Relaxed structures from a DFT study of Mg on Si's site next to interstitial C in SiC (P63mc); 4H polytype, on the quasi-cubic site of Si

They can include metastable forms, forms that only their symmetry keeps from distorting, and reference structures, such as a clean host or a free molecule. Many lattices were held, and may come from another functional. Learned potentials proposed many of the starting structures, and made any amorphous part.

A supercell with the defect (81 C, 1 Mg and 79 Si atoms, charge -1, net moment 1 μB), relaxed in HSE06:
161
Lattice="-6.1558 10.6622 0 7.6948 -2.6655 -10.0772 -12.3116 -5.3311 0" pbc="T T T"
Si -6.05 -0.01 -10.072
Si -4.597 2.66 -10.076
Si -3.184 5.329 -10.075
Mg -4.619 -7.799 -10.033
Si -8.937 -0.053 -10.012
Si -0.301 5.273 -10.016
C -6.155 -5.338 -8.192
C -3.08 -5.34 -8.189
C -7.686 -2.663 -8.186
C -4.615 -2.674 -8.192
C -1.541 -2.662 -8.188
C 1.529 -2.662 -8.19
C 4.606 -2.664 -8.194
C -9.201 0.005 -8.167
C -6.131 -0.007 -8.179
C -3.07 -0.004 -8.188
C 0.003 0.011 -8.193
C 3.078 0.008 -8.193
C -7.685 2.664 -8.184
C -4.613 2.662 -8.182
C -1.548 2.667 -8.19
C 1.542 2.681 -8.195
C -6.166 5.33 -8.186
C -3.106 5.327 -8.183
C -0.033 5.334 -8.171
C -10.771 2.654 -7.989
Si -6.153 -3.569 -7.561
Si -3.082 -3.567 -7.568
Si -0.007 -3.556 -7.564
Si -4.605 -0.901 -7.553
Si -1.534 -0.886 -7.561
Si 1.54 -0.883 -7.567
Si 4.619 -0.891 -7.566
Si -6.154 1.775 -7.554
Si -3.081 1.771 -7.554
Si -0.001 1.789 -7.569
Si 3.081 1.782 -7.563
Si -7.703 4.438 -7.556
Si 1.539 4.457 -7.577
Si -3.082 7.111 -7.568
Si -4.619 -6.24 -7.53
Si -7.669 -0.897 -7.533
Si -9.236 1.795 -7.531
Si -4.634 4.439 -7.549
Si -1.568 4.439 -7.539
Si 0.001 7.127 -7.537
C -7.693 -6.224 -5.668
C -9.237 -3.553 -5.669
C -6.163 -3.558 -5.664
C -3.089 -3.557 -5.674
C -10.773 -0.873 -5.679
C -4.618 -0.896 -5.664
C -1.538 -0.884 -5.67
C 1.537 -0.884 -5.675
C -6.151 1.774 -5.656
C -3.081 1.773 -5.661
C -0.002 1.795 -5.683
C -7.699 4.443 -5.653
C -4.626 4.442 -5.653
C -1.552 4.442 -5.658
C -6.161 7.107 -5.67
C -3.077 7.106 -5.675
C -7.689 -0.894 -5.648
C -12.332 1.766 -5.638
C -9.209 1.768 -5.633
C -10.775 4.462 -5.632
Si -1.553 -2.669 -5.067
Si 0.001 0.026 -5.059
Si -10.771 2.663 -5.056
Si 1.539 2.68 -5.051
Si -4.61 7.995 -5.069
Si -6.158 -5.331 -5.031
Si -7.698 -2.672 -5.036
Si -4.626 -2.671 -5.042
Si -9.228 0.003 -5.032
Si -6.152 -0.001 -5.033
Si -3.083 -0.006 -5.041
Si 3.084 -0.004 -5.047
Si -7.687 2.665 -5.027
Si -4.616 2.664 -5.033
Si -1.543 2.67 -5.041
Si -9.239 5.335 -5.031
Si -6.162 5.335 -5.034
Si -3.083 5.336 -5.038
Si -0.005 5.333 -5.035
Si -1.539 7.994 -5.036
C -9.222 -5.342 -3.167
C -10.772 -2.653 -3.174
C -4.635 -2.671 -3.155
C -3.096 -0.01 -3.164
C -0.001 0.051 -3.185
C -10.765 2.662 -3.155
C -1.543 2.677 -3.168
C -3.076 5.338 -3.151
C -7.715 7.989 -3.189
C -4.601 7.991 -3.19
C -7.705 -2.672 -3.149
C -12.308 -0.007 -3.147
C -9.232 -0.001 -3.146
C -6.162 0 -3.147
C -13.841 2.662 -3.15
C -7.686 2.674 -3.14
C -4.616 2.669 -3.144
C -12.315 5.328 -3.144
C -9.234 5.335 -3.142
C -6.155 5.341 -3.138
Si -6.157 8.94 -2.672
Si -10.74 -4.428 -2.519
Si -7.694 -4.448 -2.51
Si -12.311 -1.788 -2.523
Si -9.241 -1.775 -2.515
Si -6.174 -1.778 -2.519
Si -3.103 -1.777 -2.519
Si -13.84 0.888 -2.521
Si -10.77 0.887 -2.522
Si -7.698 0.895 -2.517
Si -4.624 0.89 -2.512
Si -1.573 0.903 -2.515
Si -15.368 3.555 -2.517
Si -12.297 3.55 -2.522
Si -9.231 3.555 -2.523
Si -6.15 3.565 -2.513
Si -3.072 3.56 -2.518
Si -10.78 6.219 -2.519
Si -7.701 6.23 -2.524
Si -4.607 6.234 -2.526
C -6.791 8.913 -0.825
C -5.517 8.925 -0.828
C -10.566 -4.347 -0.705
C -1.744 0.982 -0.705
C -12.312 -1.797 -0.628
C -6.221 -1.765 -0.625
C -3.259 -1.77 -0.621
C -9.232 -1.737 -0.621
C -13.826 0.882 -0.622
C -10.772 0.886 -0.624
C -7.708 0.914 -0.623
C -4.68 0.905 -0.62
C -15.206 3.557 -0.617
C -12.244 3.553 -0.624
C -9.222 3.551 -0.625
C -6.153 3.592 -0.62
C -3.091 3.588 -0.623
C -13.798 6.222 -0.617
C -10.774 6.221 -0.621
C -7.727 6.219 -0.621
C -4.583 6.232 -0.622
Si -10.746 -2.671 -0.018
Si -7.725 -2.664 -0.004
Si -15.371 -0.003 -0.001
Si -12.302 -0.025 -0.007
Si -9.232 0.016 -0.003
Si -6.19 0.01 -0.004
Si -3.13 0.028 -0.019
Si -10.744 2.655 -0.002
Si -7.684 2.684 -0.005
Si -4.623 2.681 -0.007
Si -1.573 2.659 -0.021
Si -9.252 5.314 -0.003
Si -15.344 5.35 -0.013
Si -6.152 5.371 0
